Relaxed structures from a DFT study of N on O's site next to Na on Mg's site in MgO (Fm-3m)

They can include metastable forms, forms that only their symmetry keeps from distorting, and reference structures, such as a clean host or a free molecule. Many lattices were held, and may come from another functional. Learned potentials proposed many of the starting structures, and made any amorphous part.

A supercell with the defect (79 Mg, 1 N, 1 Na and 79 O atoms, net moment 2 μB), relaxed in HSE06:
160
Lattice="4.2038 8.4076 -8.4076 8.4076 8.4076 4.2038 8.4076 -8.4076 4.2038" pbc="T T T"
O 8.403 4.209 -6.303
Mg 4.203 6.288 -6.322
O 6.298 6.311 -6.299
Mg 8.406 6.314 -6.304
Mg 6.298 8.415 -6.299
O 8.399 8.417 -6.297
O 8.402 2.102 -4.212
Mg 10.492 2.106 -4.224
O 2.104 4.202 -4.201
Mg 4.204 4.192 -4.204
O 6.303 4.202 -4.208
Mg 8.408 4.206 -4.206
O 10.497 4.207 -4.222
O 4.204 6.275 -4.204
Mg 6.319 6.288 -4.202
O 8.404 6.313 -4.205
Mg 10.516 6.305 -4.204
O 6.289 8.418 -4.197
Mg 8.424 8.402 -4.199
O 10.516 8.407 -4.207
O 8.441 10.496 -4.197
Mg 10.52 10.506 -4.202
O 10.517 12.612 -4.202
Mg 12.569 2.125 -2.213
O 12.603 4.19 -2.214
O 8.406 0 -2.099
Mg 10.503 0.001 -2.109
O 12.605 0.008 -2.087
O 2.103 2.103 -2.102
Mg 4.202 2.101 -2.098
O 6.298 2.103 -2.103
Mg 8.386 2.105 -2.123
O 10.485 2.1 -2.127
O 14.677 2.101 -2.064
O 4.205 4.201 -2.1
Mg 6.302 4.202 -2.105
O 8.39 4.206 -2.118
Mg 10.516 4.211 -2.098
Mg 14.691 4.202 -2.08
O 6.3 6.308 -2.106
Mg 8.41 6.304 -2.099
O 10.509 6.307 -2.106
Mg 12.611 6.301 -2.09
O 14.712 6.303 -2.101
Mg 16.811 6.3 -2.095
Mg 6.312 8.408 -2.095
O 8.409 8.408 -2.105
Mg 10.518 8.406 -2.099
O 12.615 8.423 -2.119
Mg 14.709 8.405 -2.097
O 16.815 8.402 -2.099
Mg 8.429 10.513 -2.082
O 10.518 10.511 -2.101
Mg 12.614 10.508 -2.107
O 14.712 10.511 -2.103
Mg 16.812 10.506 -2.097
Mg 10.513 12.61 -2.1
O 12.61 12.609 -2.105
Mg 14.711 12.61 -2.103
Mg 6.3 -2.102 0
O 8.411 -2.095 0.001
Mg 10.496 -2.119 -0.002
Mg 12.611 -0.144 0
O 2.094 0.006 0.007
Mg 4.198 0 0.002
O 6.3 -0.001 0.003
Mg 8.391 -0.006 -0.005
O 10.527 0.011 -0.007
N 12.61 2.043 -0.001
Mg 2.102 2.106 -0.01
O 4.194 2.102 0.013
Mg 6.295 2.099 -0.002
O 8.374 2.089 -0.008
Mg 10.395 2.125 -0.043
Mg 14.827 2.125 0.043
Mg 4.199 4.203 0.008
O 6.299 4.205 -0.002
Mg 8.382 4.216 -0.005
O 10.399 4.188 -0.01
O 14.824 4.188 0.01
Mg 16.841 4.216 0.005
Na 12.611 4.286 -0.001
Mg 6.304 6.308 0.002
O 8.396 6.315 -0.003
Mg 10.524 6.3 -0.003
Mg 14.699 6.3 0.002
O 16.827 6.315 0.003
Mg 18.919 6.308 -0.003
O 12.612 6.435 0
Mg 8.412 8.403 0.001
O 10.497 8.422 -0.001
Mg 12.612 8.428 0
O 14.726 8.422 0.001
Mg 16.811 8.403 -0.001
O 18.92 8.408 -0.002
Mg 10.511 10.508 0.003
O 12.611 10.514 0
Mg 14.712 10.508 -0.004
Mg 6.306 -4.197 2.102
O 8.412 -4.199 2.098
Mg 10.512 -4.206 2.102
O 6.306 -2.094 2.102
Mg 8.409 -2.094 2.1
O 10.517 -2.097 2.095
Mg 12.612 -2.12 2.117
Mg 6.306 0.002 2.102
O 8.416 0.009 2.093
Mg 10.517 0.008 2.095
O 12.617 0.008 2.087
Mg 4.213 2.107 2.104
O 6.306 2.101 2.102
Mg 8.398 2.106 2.099
O 10.546 2.101 2.064
O 14.738 2.1 2.127
O 4.211 4.199 2.097
Mg 6.306 4.204 2.102
O 8.4 4.199 2.107
Mg 10.531 4.202 2.079
Mg 14.707 4.211 2.097
O 16.833 4.206 2.117
O 6.306 6.304 2.102
Mg 8.412 6.299 2.095
O 10.511 6.304 2.101
Mg 12.612 6.3 2.089
O 14.714 6.307 2.105
Mg 16.813 6.304 2.098
O 18.923 6.308 2.105
O 8.408 8.402 2.099
Mg 10.514 8.405 2.096
O 12.609 8.423 2.119
Mg 14.705 8.406 2.098
Mg 12.653 2.125 2.213
O 12.62 4.19 2.213
O 8.403 -6.32 4.172
Mg 8.406 -4.189 4.178
O 10.518 -4.207 4.196
O 8.412 -2.088 4.189
Mg 10.506 -2.104 4.207
O 12.61 -2.1 4.204
Mg 8.413 -0.001 4.201
O 10.517 0.005 4.196
Mg 12.612 -0.008 4.22
O 14.711 0 4.205
O 8.417 2.102 4.191
Mg 10.51 2.106 4.213
O 12.616 2.088 4.235
Mg 14.73 2.106 4.223
O 16.821 2.102 4.212
Mg 8.412 4.203 4.196
O 10.5 4.2 4.211
Mg 12.612 4.218 4.229
O 14.726 4.207 4.221
Mg 16.815 4.206 4.206
O 8.409 6.308 4.204
Mg 10.513 6.303 4.2
O 12.607 6.319 4.218
Mg 8.407 8.399 4.187
Mg 14.713 -0.005 6.305
O 14.713 2.1 6.305
Mg 16.818 2.098 6.3
